Computed values

silicon (Si) (space group Fd-3m, #227), lattice Si atom given an initial recoil energy, 144-atom simulation box at 0 K, one trajectory at recoil energy 14.3 eV, 4 bonded Si neighbours, knock-on along [1 0.47 0.85] at 16° to the direction towards one of them, Si atom 2.3 Å forward along the recoil axis and 0.7 Å off it by RPBE on r2SCAN geometries (remark: not checked against measurements) => trajectory's peak potential energy above that of the defect-free crystal 11.06 eV